Computed values

Q: What does r2SCAN+D3(BJ) give for TaNbTe4 in P3m1 ((4+4) SL)?
A: The volume per atom is 27 Å³ per atom.